Relaxed structures from a DFT study of these cases:
- B on Si's site with added H near the interface of SiO2 on Si(001) (model 3)
- B on Si's site near the interface of SiO2 on Si(001) (model 3)

They can include metastable forms and reference structures, such as a clean host or a free molecule. Learned potentials proposed many of the starting structures, and made any amorphous part.

A periodic cell (BH7O69Si132), relaxed in HSE06:
209
Lattice="10.8886 0 0 0 10.8886 0 0.5359 0.1607 30.0152" pbc="T T T"
O 2.815 8.19 0.188
O 8.312 2.713 0.284
Si 1.661 7.098 0.635
Si 1.286 1.284 0.74
Si 4.404 4.122 0.652
Si 3.932 9.313 0.657
Si 7.244 1.568 0.8
Si 7.457 7.388 0.816
Si 9.146 9.114 0.78
Si 9.429 3.778 0.865
Si 2.827 5.419 1.881
Si 2.821 0.028 1.997
Si 8.325 5.524 2.005
Si 0.09 8.206 1.995
Si 5.572 8.213 1.98
Si 5.67 2.777 2.076
Si 8.297 10.857 2.129
Si 0.042 2.616 2.201
Si 4.22 1.391 3.344
Si 1.487 4.09 3.344
Si 4.213 6.771 3.303
Si 6.976 4.172 3.423
Si 9.717 6.793 3.408
Si 1.447 9.568 3.373
Si 6.84 9.572 3.433
Si 9.624 1.281 3.556
Si 2.853 2.742 4.711
Si 5.556 5.476 4.749
Si 2.823 8.151 4.67
Si 8.277 8.172 4.709
Si 5.527 0.05 4.777
Si 8.293 2.768 4.792
Si 0.165 5.435 4.765
Si 0.139 10.85 4.84
Si 1.496 1.384 6.106
Si 6.901 1.412 6.116
Si 4.203 4.101 6.092
Si 9.675 4.11 6.146
Si 1.491 6.819 6.117
Si 6.942 6.822 6.104
Si 4.15 9.536 6.063
Si 9.637 9.482 6.13
Si 8.319 0.049 7.432
Si 5.516 8.165 7.413
Si 0.137 2.724 7.481
Si 5.559 2.762 7.469
Si 2.86 5.46 7.467
Si 8.312 5.49 7.498
Si 10.973 8.127 7.507
Si 2.823 10.889 7.454
Si 6.763 9.705 8.667
Si 4.175 1.396 8.778
Si 1.493 4.095 8.819
Si 6.946 4.101 8.818
Si 4.222 6.813 8.848
Si 1.463 9.521 8.806
Si 9.664 1.363 8.855
Si 9.578 6.871 8.958
H 7.606 8.677 9.576
Si 5.504 0.085 10.183
Si 2.857 2.738 10.175
Si 8.291 2.737 10.195
Si 11.012 5.438 10.164
Si 5.652 5.492 10.191
Si 2.831 8.18 10.177
Si 10.976 10.818 10.194
B 8.47 7.967 10.299
Si 7.124 6.891 11.438
Si 9.53 9.337 11.391
Si 1.507 1.321 11.501
Si 4.272 4.097 11.52
Si 9.692 4.076 11.549
Si 1.507 6.757 11.525
Si 4.195 9.563 11.524
Si 6.897 1.393 11.552
Si 11.07 2.684 12.846
Si 10.946 8.079 12.805
Si 5.644 8.199 12.755
Si 8.228 10.774 12.752
Si 2.928 5.438 12.879
Si 8.334 5.457 12.894
Si 2.855 10.912 12.935
Si 5.567 2.769 12.974
Si 9.606 1.266 14.013
Si 1.429 9.423 14.1
Si 1.571 4.041 14.203
Si 4.323 6.883 14.156
Si 6.886 9.515 14.232
Si 6.977 4.16 14.311
Si 9.669 6.78 14.315
Si 4.203 1.403 14.364
Si 10.884 10.732 15.364
Si 8.385 2.647 15.46
Si 2.836 8.155 15.467
Si 11.11 5.377 15.556
Si 5.776 5.751 15.631
Si 8.252 8.176 15.619
Si 5.583 10.892 15.65
Si 3.043 2.964 15.739
O 1.047 0.858 16.101
Si 10.104 3.628 16.72
Si 4.22 4.622 16.838
Si 1.798 6.552 16.848
Si 7.271 1.149 16.882
Si 4.006 9.613 16.854
Si 9.392 9.743 16.869
Si 0.812 2.003 17.219
O 2.328 2.595 17.221
Si 6.912 7.122 17.247
O 3.018 5.604 17.393
O 8.348 10.905 17.393
H 3.087 10.54 17.568
O 5.024 4.011 18.113
H 9.658 4.017 18.07
O 1.068 7.211 18.145
O 6.765 2.011 18.171
O 9.983 8.983 18.195
Si 5.371 8.529 18.368
O 11.184 1.251 18.553
Si 6.315 3.404 18.855
O 7.556 4.455 18.899
O 9.566 6.433 18.935
Si 10.621 7.673 18.914
Si 7.992 6.016 19.123
O 5.973 9.814 19.22
O 4.766 7.516 19.518
Si 10.916 1.241 20.14
O 5.841 3.103 20.353
O 11.06 8.127 20.402
O 9.332 1.178 20.517
O 4.667 0.778 20.747
O 0.668 2.595 20.706
O 7.735 6.306 20.716
Si 5.651 10.391 20.703
O 0.699 10.769 20.724
O 3.26 2.949 21.01
Si 4.572 7.661 21.125
Si 4.722 2.328 21.212
O 7.042 10.873 21.343
O 1.601 4.95 21.432
Si 10.936 9.426 21.356
O 3.054 7.244 21.483
O 4.921 9.195 21.525
Si 8.597 0.227 21.615
Si 1.794 3.332 21.584
O 9.355 9.689 21.601
O 5.542 6.691 21.967
Si 7.029 6.106 22.165
Si 2.342 6.069 22.332
O 6.976 4.551 22.633
O 5.225 2.507 22.742
O 0.776 9.155 22.761
O 8.744 0.901 23.067
O 1.556 2.804 23.088
O 3.483 5.252 23.136
O 1.356 6.706 23.434
O 7.744 6.941 23.358
Si 6.205 3.483 23.584
H 1.99 3.229 23.83
Si 0.671 8.072 23.948
O 10.033 7.745 24.277
O 7.22 2.548 24.418
Si 8.095 1.192 24.505
O 5.331 4.315 24.664
Si 3.93 5.103 24.668
Si 8.593 7.215 24.706
O 7.181 10.807 24.957
O 2.745 4.213 25.337
O 4.082 6.551 25.348
O 1.371 8.65 25.265
O 9.324 1.444 25.523
O 8.737 5.823 25.538
O 7.949 8.365 25.659
O 5.438 8.822 25.759
Si 6.882 9.552 25.944
H 2.841 10.604 25.904
O 0.763 2.687 26.183
Si 4.544 7.646 26.445
Si 2.142 9.434 26.445
Si 2.038 3.565 26.636
Si 10.157 2.232 26.651
O 9.36 3.608 26.995
Si 8.977 5.188 27.007
O 3.233 8.376 27.056
O 3.13 2.621 27.355
O 5.313 4.14 27.445
O 6.924 10.173 27.449
O 1.628 4.767 27.623
O 5.392 6.823 27.563
O 1.083 9.94 27.564
O 10.191 6.018 27.719
O 5.372 1.438 27.783
O 7.61 5.37 27.843
O 10.346 1.174 27.872
Si 4.576 2.818 28.04
Si 6.029 5.44 28.122
Si 6.155 0.22 28.523
Si 0.579 5.517 28.588
Si 11.024 10.764 28.583
O 9.925 9.751 29.221
O 1.382 6.708 29.328
O 5.106 10.182 29.34
H 7.709 7.302 29.4
O 7.213 0.918 29.517
O 4.41 3.127 29.621
O 10.901 4.451 29.65
O 5.775 5.353 29.727
H 2.379 2.399 29.797
O 0.971 0.358 29.875

A periodic cell (BH7O69Si132, charge -1, net moment 1 μB), relaxed in HSE06:
209
Lattice="10.8886 0 0 0 10.8886 0 0.5359 0.1607 30.0152" pbc="T T T"
O 2.808 8.193 0.188
O 8.306 2.715 0.286
Si 1.656 7.101 0.647
Si 1.284 1.29 0.75
Si 4.4 4.123 0.664
Si 3.925 9.315 0.669
Si 7.239 1.571 0.812
Si 7.449 7.398 0.815
Si 9.14 9.12 0.783
Si 9.421 3.781 0.874
Si 2.823 5.421 1.891
Si 2.814 0.031 2.008
Si 8.318 5.535 2.004
Si 0.08 8.21 2
Si 5.567 8.217 1.99
Si 5.665 2.781 2.089
Si 8.292 10.859 2.139
Si 10.922 2.617 2.209
Si 4.206 6.776 3.313
Si 4.216 1.391 3.357
Si 1.482 4.09 3.353
Si 6.97 4.19 3.424
Si 9.709 6.797 3.417
Si 1.429 9.573 3.378
Si 6.835 9.574 3.445
Si 9.614 1.287 3.567
Si 2.849 2.743 4.723
Si 2.81 8.159 4.67
Si 8.272 8.174 4.726
Si 5.522 0.05 4.79
Si 8.28 2.781 4.789
Si 0.159 5.436 4.773
Si 5.553 5.485 4.762
Si 0.126 10.851 4.852
Si 1.493 1.378 6.117
Si 6.905 1.416 6.115
Si 4.204 4.103 6.102
Si 1.488 6.822 6.122
Si 6.937 6.825 6.127
Si 4.15 9.525 6.067
Si 9.671 4.107 6.152
Si 9.628 9.486 6.153
Si 8.291 0.057 7.43
Si 5.514 8.187 7.421
Si 11.02 2.719 7.486
Si 5.557 2.754 7.473
Si 2.86 5.464 7.471
Si 8.321 5.492 7.508
Si 10.965 8.117 7.517
Si 2.829 10.884 7.458
Si 6.714 9.756 8.649
Si 4.17 1.397 8.786
Si 1.494 4.092 8.818
Si 6.946 4.099 8.817
Si 4.231 6.814 8.846
Si 1.461 9.517 8.806
Si 9.657 1.349 8.851
Si 9.591 6.853 8.983
H 7.726 8.643 9.53
Si 5.49 0.095 10.171
Si 2.851 2.741 10.163
Si 8.29 2.727 10.192
Si 11.021 5.423 10.157
Si 5.658 5.493 10.19
Si 2.836 8.177 10.175
Si 10.968 10.806 10.193
B 8.493 7.934 10.293
Si 7.149 6.883 11.426
Si 9.537 9.302 11.383
Si 1.505 1.315 11.489
Si 6.892 1.379 11.547
Si 4.273 4.094 11.509
Si 9.692 4.071 11.544
Si 1.509 6.75 11.52
Si 4.202 9.565 11.518
Si 5.655 8.19 12.733
Si 8.236 10.757 12.729
Si 11.07 2.676 12.836
Si 10.954 8.076 12.803
Si 2.933 5.433 12.87
Si 8.329 5.449 12.888
Si 2.853 10.907 12.925
Si 5.569 2.765 12.963
Si 9.608 1.25 13.999
Si 4.332 6.88 14.142
Si 1.437 9.415 14.098
Si 1.575 4.034 14.192
Si 6.889 9.507 14.215
Si 6.981 4.148 14.305
Si 9.673 6.77 14.304
Si 4.204 1.397 14.352
Si 8.387 2.632 15.449
Si 10.885 10.721 15.355
Si 11.114 5.371 15.546
Si 2.846 8.148 15.462
Si 5.777 5.741 15.621
Si 8.254 8.167 15.606
Si 5.589 10.886 15.636
Si 3.045 2.957 15.729
O 1.044 0.84 16.112
Si 10.104 3.622 16.706
Si 4.221 4.616 16.827
Si 1.804 6.544 16.839
Si 4.015 9.607 16.846
Si 7.276 1.14 16.872
Si 9.39 9.733 16.857
Si 0.812 2.001 17.21
O 2.329 2.588 17.215
Si 6.913 7.115 17.237
O 3.021 5.595 17.395
O 8.348 10.893 17.396
H 3.1 10.53 17.573
O 5.024 4.004 18.109
H 9.659 4.006 18.058
O 1.071 7.2 18.143
O 6.77 2.002 18.169
O 9.983 8.976 18.191
Si 5.377 8.523 18.359
O 11.188 1.264 18.558
Si 6.316 3.396 18.844
O 7.556 4.448 18.905
O 9.567 6.425 18.939
Si 10.622 7.666 18.902
Si 7.99 6.013 19.113
O 5.981 9.802 19.225
O 4.767 7.514 19.518
Si 10.914 1.24 20.138
O 5.841 3.096 20.346
O 11.059 8.121 20.395
O 9.328 1.175 20.519
O 4.666 0.771 20.747
O 0.662 2.588 20.727
O 7.734 6.305 20.712
Si 5.652 10.384 20.701
O 0.693 10.766 20.722
O 3.258 2.942 21.01
Si 4.572 7.659 21.12
Si 4.723 2.323 21.204
Si 10.932 9.419 21.345
O 1.601 4.944 21.438
O 7.038 10.87 21.351
O 3.054 7.241 21.484
O 4.919 9.192 21.529
Si 8.594 0.221 21.613
Si 1.796 3.326 21.59
O 9.351 9.682 21.596
O 5.54 6.69 21.969
Si 7.029 6.106 22.159
Si 2.343 6.067 22.332
O 6.975 4.552 22.631
O 5.224 2.506 22.736
O 0.771 9.151 22.754
O 8.746 0.891 23.068
O 1.569 2.803 23.098
O 3.482 5.252 23.139
O 1.353 6.704 23.432
O 7.743 6.94 23.355
Si 6.204 3.481 23.579
H 2 3.238 23.838
Si 0.668 8.072 23.944
O 10.031 7.746 24.276
O 7.221 2.546 24.41
Si 8.096 1.191 24.504
O 5.33 4.31 24.661
Si 3.931 5.104 24.67
Si 8.59 7.216 24.706
O 7.18 10.809 24.962
O 2.744 4.22 25.341
O 4.088 6.553 25.345
O 1.371 8.653 25.257
O 9.326 1.448 25.518
O 8.735 5.826 25.537
O 7.946 8.368 25.657
O 5.436 8.824 25.764
H 2.842 10.601 25.904
Si 6.88 9.555 25.952
O 0.763 2.693 26.182
Si 4.543 7.646 26.448
Si 2.138 9.433 26.445
Si 2.037 3.57 26.642
Si 10.157 2.235 26.65
O 9.356 3.611 26.988
Si 8.976 5.191 27.009
O 3.227 8.371 27.051
O 3.131 2.624 27.352
O 5.314 4.14 27.443
O 6.921 10.177 27.454
O 1.625 4.77 27.626
O 5.391 6.821 27.563
O 1.074 9.941 27.555
O 10.193 6.019 27.714
O 5.368 1.437 27.783
O 7.607 5.371 27.839
O 10.345 1.176 27.866
Si 4.576 2.819 28.045
Si 6.027 5.438 28.128
Si 6.149 0.222 28.534
Si 0.575 5.519 28.597
Si 11.024 10.767 28.585
O 9.922 9.759 29.219
O 1.379 6.708 29.331
O 5.099 10.182 29.342
H 7.697 7.317 29.398
O 7.207 0.925 29.521
O 4.408 3.133 29.621
O 10.888 4.447 29.645
O 5.773 5.351 29.728
H 2.376 2.408 29.808
O 0.983 0.366 29.861

A periodic cell (BH7O69Si132, charge -2), relaxed in HSE06:
209
Lattice="10.8886 0 0 0 10.8886 0 0.5359 0.1607 30.0152" pbc="T T T"
O 2.82 8.185 0.181
O 8.318 2.703 0.281
Si 4.417 4.118 0.681
Si 1.671 7.094 0.658
Si 3.938 9.303 0.676
Si 1.302 1.286 0.772
Si 7.254 1.559 0.821
Si 7.469 7.383 0.846
Si 9.161 9.111 0.814
Si 9.43 3.769 0.882
Si 2.834 5.415 1.902
Si 2.835 0.017 2.019
Si 8.334 5.511 2.03
Si 0.108 8.2 2.025
Si 5.579 8.209 2.003
Si 5.68 2.763 2.098
Si 0.04 2.609 2.222
Si 8.304 10.854 2.156
Si 4.226 6.76 3.329
Si 4.231 1.379 3.376
Si 1.491 4.083 3.364
Si 6.988 4.148 3.45
Si 9.719 6.792 3.431
Si 1.472 9.559 3.404
Si 6.847 9.565 3.461
Si 9.636 1.271 3.587
Si 2.857 2.735 4.735
Si 2.854 8.148 4.712
Si 8.281 8.167 4.74
Si 5.537 0.04 4.818
Si 8.295 2.741 4.834
Si 0.168 5.432 4.787
Si 5.577 5.465 4.767
Si 0.146 10.825 4.862
Si 1.502 1.372 6.125
Si 4.211 4.095 6.109
Si 1.5 6.815 6.139
Si 6.933 6.827 6.134
Si 4.182 9.523 6.129
Si 6.91 1.388 6.178
Si 9.679 4.101 6.17
Si 9.624 9.488 6.168
Si 0.144 2.719 7.495
Si 5.548 2.747 7.493
Si 2.861 5.45 7.479
Si 8.313 5.494 7.503
Si 10.971 8.127 7.511
Si 5.566 8.178 7.484
Si 2.841 10.897 7.479
Si 8.291 10.894 7.5
H 8.18 8.274 7.637
Si 4.241 1.332 8.831
Si 9.651 1.366 8.848
Si 1.495 4.091 8.832
Si 6.948 4.099 8.82
Si 4.214 6.819 8.841
Si 7.263 9.195 8.765
Si 1.466 9.519 8.809
Si 9.498 6.951 8.943
Si 10.981 5.471 10.119
Si 5.672 10.81 10.051
Si 2.879 2.716 10.159
Si 8.279 2.728 10.206
Si 5.647 5.505 10.183
B 8.322 8.117 10.176
Si 2.841 8.193 10.188
Si 10.96 10.819 10.187
Si 9.468 9.335 11.341
Si 7.115 6.969 11.373
Si 1.496 1.329 11.486
Si 6.845 1.357 11.506
Si 4.266 4.104 11.505
Si 9.681 4.103 11.524
Si 1.485 6.766 11.502
Si 4.226 9.62 11.477
Si 5.617 8.218 12.726
Si 8.219 10.797 12.728
Si 11.055 2.703 12.82
Si 8.306 5.501 12.839
Si 10.916 8.104 12.763
Si 5.564 2.768 12.944
Si 2.914 5.451 12.854
Si 2.853 10.918 12.905
Si 9.598 1.28 13.995
Si 4.308 6.9 14.132
Si 1.411 9.437 14.065
Si 1.562 4.051 14.179
Si 6.874 9.526 14.202
Si 4.191 1.413 14.34
Si 6.969 4.18 14.264
Si 9.655 6.793 14.279
Si 10.872 10.74 15.341
Si 8.368 2.667 15.431
Si 2.816 8.169 15.443
Si 11.096 5.391 15.527
Si 5.762 5.756 15.602
Si 8.238 8.185 15.594
Si 5.574 10.901 15.628
Si 3.032 2.974 15.716
O 1.034 0.837 16.128
Si 10.089 3.641 16.692
Si 4.207 4.635 16.811
Si 1.786 6.561 16.819
Si 3.997 9.618 16.834
Si 9.372 9.754 16.84
Si 7.261 1.163 16.854
Si 0.798 2.019 17.198
O 2.313 2.609 17.207
Si 6.898 7.129 17.222
O 3.007 5.617 17.382
O 8.339 10.923 17.385
H 3.093 10.534 17.584
O 5.004 4.026 18.105
H 9.657 4.024 18.05
O 1.055 7.214 18.131
O 6.754 2.02 18.16
O 9.967 8.999 18.184
Si 5.362 8.529 18.343
O 11.182 1.3 18.564
Si 6.298 3.413 18.83
O 7.54 4.463 18.905
O 9.551 6.445 18.933
Si 10.606 7.684 18.883
Si 7.973 6.031 19.099
O 5.967 9.806 19.222
O 4.758 7.522 19.517
Si 10.902 1.254 20.136
O 5.822 3.109 20.336
O 11.049 8.133 20.382
O 9.316 1.181 20.518
O 4.66 0.776 20.748
O 7.728 6.314 20.709
Si 5.643 10.387 20.694
O 0.681 10.777 20.717
O 0.642 2.593 20.756
O 3.245 2.939 21.02
Si 4.57 7.664 21.115
Si 4.717 2.329 21.199
Si 10.925 9.426 21.334
O 1.596 4.947 21.45
O 7.029 10.871 21.35
O 3.053 7.242 21.488
O 4.912 9.197 21.529
Si 8.586 0.225 21.61
Si 1.787 3.328 21.605
O 9.345 9.687 21.597
O 5.537 6.696 21.97
Si 7.027 6.111 22.153
Si 2.342 6.071 22.338
O 6.974 4.555 22.628
O 5.223 2.511 22.73
O 0.77 9.155 22.741
O 8.741 0.892 23.066
O 1.566 2.811 23.116
O 3.48 5.254 23.146
O 1.354 6.711 23.437
O 7.743 6.938 23.356
Si 6.203 3.483 23.574
H 2.003 3.246 23.852
Si 0.668 8.083 23.938
O 10.03 7.757 24.269
O 7.218 2.546 24.407
Si 8.096 1.192 24.504
O 5.331 4.31 24.66
Si 3.932 5.102 24.676
Si 8.594 7.217 24.704
O 7.182 10.809 24.963
O 1.372 8.669 25.248
O 2.748 4.214 25.348
O 4.09 6.551 25.349
O 9.329 1.453 25.514
O 8.75 5.828 25.535
O 7.947 8.367 25.654
O 5.439 8.821 25.768
H 2.848 10.603 25.913
Si 6.883 9.554 25.956
O 0.77 2.684 26.193
Si 2.138 9.436 26.448
Si 4.545 7.644 26.455
Si 10.16 2.23 26.656
Si 2.045 3.564 26.654
O 9.362 3.61 26.983
Si 8.986 5.192 27.01
O 3.224 8.368 27.047
O 3.143 2.621 27.359
O 5.323 4.136 27.444
O 6.929 10.175 27.454
O 1.631 4.768 27.629
O 5.391 6.816 27.567
O 1.069 9.939 27.551
O 10.204 6.016 27.714
O 5.378 1.432 27.788
O 7.612 5.375 27.829
O 10.338 1.163 27.864
Si 4.589 2.815 28.055
Si 6.034 5.434 28.135
Si 6.159 0.216 28.544
Si 0.582 5.514 28.609
Si 11.03 10.765 28.597
O 9.942 9.754 29.243
O 1.387 6.703 29.338
O 5.111 10.169 29.34
H 7.727 7.303 29.424
O 7.224 0.915 29.521
O 4.426 3.131 29.626
O 10.889 4.437 29.642
O 5.787 5.343 29.732
O 1.011 0.382 29.845
H 2.402 2.415 29.845
